First-principles data

When TaNiIr (C2/m, monoclinic) is calculated with r²SCAN, the ε′(633 nm) is 5.8 and the absorptive part ε_2 of the complex permittivity for 633 nm light is 24. When TiW (Pmmn, orthorhombic) is calculated with r²SCAN, the ε′(633 nm) is -0.20 and the absorptive part ε_2 of the complex permittivity for 633 nm light is 23. We ran r²SCAN on PrPtGa (Pnma, orthorhombic) and found that its ε′(633 nm) is -3.0 and its absorptive part ε_2 of the complex permittivity for 633 nm light is 13. When Sc2Mg2Cu3 (R-3m, rhombohedral) is calculated with r²SCAN, the ε′(633 nm) is -7.0 and the absorptive part ε_2 of the complex permittivity for 633 nm light is 12. We ran r²SCAN on AuSc6S4 (Cmcm) and found that its ε′(633 nm) is -4.7 and its absorptive part ε_2 of the complex permittivity for 633 nm light is 11. When MgNi2Ga5 (Immm, orthorhombic) is calculated with r²SCAN, the ε′(633 nm) is -6.8 and the absorptive part ε_2 of the complex permittivity for 633 nm light is 27. When W2RuB2 (Immm) is calculated with r²SCAN, the ε′(633 nm) is -0.13 and the absorptive part ε_2 of the complex permittivity for 633 nm light is 32. When Sr4Au3Al (Pmm2) is calculated with r²SCAN, the ε′(633 nm) is -5.8 and the absorptive part ε_2 of the complex permittivity for 633 nm light is 7.1.